Q: What does PBE0-D3(BJ)//ωB97X-D3(BJ) give for the dipolar dissociation (DD) channel e⁻ + WOCl4(OH2) → O⁻ + [WCl4(OH2)]⁺ + e⁻ (gas phase) (remark: not checked against measurements)?
A: The thermodynamic threshold (T = 0 K) is 12.11 eV.

Q: What does r2SCAN + T-matrix and Boltzmann transport give for W on Ga's site in wurtzite GaN in P63mc (charge +3, no free-carrier scattering, 1e20 defects/cm³) (remark: this method missed its lab check on dopants that give free carriers)?
A: The mode-averaged phonon scattering rate at 1 THz due solely to defect-induced mass disorder is 0.14 ns⁻¹, the mode-averaged phonon scattering rate at 1.5 THz due solely to defect-induced mass disorder is 0.86 ns⁻¹, the mode-averaged phonon scattering rate at 2 THz due solely to defect-induced mass disorder is 3.9 ns⁻¹, the mode-averaged phonon scattering rate at 3 THz due solely to defect-induced mass disorder is 73 ns⁻¹, the mode-averaged phonon scattering rate at 4 THz due solely to defect-induced mass disorder is 81 ns⁻¹ and the mode-averaged phonon scattering rate at 6 THz due solely to defect-induced mass disorder is 32 ns⁻¹.

Task: estimate the HSE06 result for Bi atom adsorbed on the surface of a freestanding 1T-PtSe2 monolayer (remark: depends on the cell's size; not checked against measurements).
Answer: binding energy of the free neutral atom to the sheet (positive if bound) 0.69 eV

Task: estimate the HSE06 (relaxed in HSE06) result for a-InGaZnO (In:Ga:Zn = 1:4:1) with one O atom replaced by F (remark: a learned potential made the glass; not checked against measurements).
Answer: standard deviation over sites of the reaction energy for filling the O vacancy from ½F2 (charge 0 when empty, +1 when filled, Fermi level at the CBM) 0.48 eV and standard deviation over sites of the reaction energy for filling the O vacancy from ½F2 (charge +2 when empty, +1 when filled, Fermi level at the CBM) 0.54 eV

Q: What does r2SCAN-D4//ωB97X-D3(BJ) give for the unimolecular decomposition of SnH2(OH)2(g) to SnH(OH)2(g) and H(g) (remark: not checked against measurements)?
A: The bond dissociation energy D_0 is 2.91 eV.

Q: What does ωB97M-V//PBE0-D3(BJ) give for the gas-phase reaction Zr(NMe2)3(NEtMe) → ZrH(NMe2)3 + MeN=CHMe (remark: not checked against measurements)?
A: The heat of reaction at 298 K (ΔH, negative if exothermic) is 169.6 kJ mol⁻¹, the Gibbs free energy of reaction at 298 K and 1 bar is 119 kJ mol⁻¹, the Gibbs free energy of reaction at 500 K and 1 bar is 82 kJ mol⁻¹ and the Gibbs free energy of reaction at 700 K and 1 bar is 45 kJ mol⁻¹.

Q: What does r2SCAN give for substitutional Ti on the Si site at the coherent C54 TiSi2(001)/O-terminated α-quartz SiO2(0001) interface (substituting for Si 1.3 Å from the interface plane, one antisite atom per 0.59 nm², matched at 1:1 surface cells, rotated by 0.1°, SiO2 strained by -2.9% and -3.4%, with a the shortest axis and c the longest) (remark: not checked against measurements; an idealized interface, with no sites tried inside the SiO2)?
A: The bulk-to-segregation-site energy difference for the solute, substitutional in bulk TiSi2 as reference (negative = exothermic segregation) is -1.12 eV.

Q: What does r2SCAN+rVV10 give for the reaction Ta(NMe2)5 → Ta(NMe2)4* + NMe2* (Ta(NMe2)5 = pentakis(dimethylamido)tantalum) on Co (0001), bare (in-plane cell area 0.84 nm²) (remark: crowded by its periodic images)?
A: The Ta–N separation at the saddle point for the bond that breaks is 2.61 Å and the lower bound for the imaginary normal-mode frequency of the first-order saddle point is 148 1/cm.